First-principles data

[PBEsol on HSE06 geometries] zinc-blende GaAs [F-43m], Te on As's site next to a vacancy of Ga, charge -1, spin 1/2, about Cs symmetry, nucleus: As with 3 Ga at 2.45 Å, with the most spin (remark: sensitive to the k-mesh; rough, as it's sensitive to the k-mesh): quadrupole coupling eQVzz/h of ⁷⁵As = 29.7 MHz